Formula, Space group, Functional, Mass density [g/cc], Signed distance to the hull of all other phases (positive above) [meV atom⁻¹], Atomization energy per atom [eV/atom]
LiSbS2, P21/m, r2SCAN meta-GGA, 3.39, 49, 3.25